First-principles data

Task: estimate the vdW-DF-C09 result for Ca$_6$RuO$_8$ in No. 225.
Answer: mean density of states in a window of roughly ±0.4 eV centred on E$_F$ 0.267 states/eV per atom, spin polarization ratio near the Fermi energy -93.71 % and maximum local spin moment 1.386 μB